- ZnPdRhHf (I$\bar{4}$m2): PBEsol (remark: without LO-TO splitting) highest zone-center phonon frequency 187 cm-1